When an O vacancy with added 2 F near the interface of SiO2 on the polar faces of 4H-SiC (0.7 Å into the amorphous SiO2 from interface 2, the C face, (000-1), of 4H-SiC against SiO2) is calculated with DFT-r2SCAN (remark: one site in one model; the defect moves or rebonds away from this site; its depth differs with its charge; not checked against measurements), the binding energy against dissociation into 2 free F atoms (positive = bound), with charge -2 conserved is 10.94 eV.
We ran HISS on an N vacancy with added 2 F near the interface of SiO2 on the polar faces of GaN (1.3 Å into the GaN from interface 1, the Ga face, (0001), of GaN against SiO2) (remark: one site in one model; the defect moves or rebonds away from this site; includes a wider rearrangement of the stack; a lower state of another sort isn't counted; its rebonding leaves an atom further out short of a bond; not checked against measurements) and found that its binding energy w.r.t. 2 gas-phase F atoms (positive when bound), Fermi level at the valence band edge of GaN is 4.69 eV and its binding energy vs. 2 free F atoms (bound if > 0), Fermi energy at the centre of the GaN gap is 8.75 eV.
When an O vacancy with added 2 F near the interface of HfSiO4 on Si(001) (0.4 Å into the amorphous HfSiO4 from interface 1, the upper (001) face of Si against HfSiO4) is calculated with DFT-HSE06 (remark: one site in one model; not checked against measurements), the binding energy against dissociation into 2 free F atoms (positive = bound), with charge 0 conserved is 10.10 eV, the binding energy relative to 2 atomic F (positive if bound), EF = 0 at the Si VBM is 10.10 eV, the Eb relative to 2 isolated F atoms (Eb > 0 if bound), EF at midgap of Si is 10.10 eV and the dissociation energy into 2 free F atoms, Fermi level at the CBM of Si is 10.10 eV.
We ran HISS on V_O–2F complex near the interface of m-HfO2(001) on a-SiO2 (2.5 Å into the monoclinic HfO2 from interface 1) (remark: one site in one model; not checked against measurements) and found that its binding energy against dissociation into 2 free F atoms (positive = bound), with charge +2 conserved is 6.09 eV, its binding energy against dissociation into 2 free F atoms (positive = bound), with charge +1 conserved is 8.97 eV, its binding energy against dissociation into 2 free F atoms (positive = bound), with charge 0 conserved is 11.38 eV, its binding energy (positive if bound) relative to 2 free F atoms (Fermi level at the VBM of monoclinic HfO2) is 6.09 eV, its binding energy (positive if bound) relative to 2 free F atoms (Fermi level at mid-gap of monoclinic HfO2) is 9.64 eV and its binding energy (positive if bound) relative to 2 free F atoms (Fermi level at the CBM of monoclinic HfO2) is 10.47 eV.
We ran HISS on a regular Si-Si bond with added 2 F near the interface of SiO2 on relaxed Si0.5Ge0.5(001) (0.7 Å into the Si0.5Ge0.5 from interface 2) (remark: one site in one model; not checked against measurements) and found that its binding energy against dissociation into 2 free F atoms (positive = bound), with charge 0 conserved is 9.36 eV, its binding energy w.r.t. 2 gas-phase F atoms (positive when bound), Fermi level at the valence band edge of Si0.5Ge0.5 is 9.36 eV, its binding energy vs. 2 free F atoms (bound if > 0), Fermi energy at the centre of the Si0.5Ge0.5 gap is 9.36 eV and its Eb relative to 2 isolated F atoms (Eb > 0 if bound), EF at the conduction band minimum of Si0.5Ge0.5 is 9.36 eV.